Computed values

HSE06 gives Cs2AuO2I in Cmcm, no. 63 a calculated minimum direct band gap of 3.63 eV.
HSE06 gives KNaTiO3 in C2/c, no. 15 a calculated minimum direct band gap of 5.52 eV and a crystallographic density Dx of 3.04 g/cm³.
r2SCAN+rVV10 predicts that NaTlS in P4/nmm, no. 129 has a calculated minimum direct band gap of 1.62 eV.
r2SCAN+U+rVV10 predicts that VTcCl6 in P-31m has a calculated minimum direct band gap of 0.45 eV.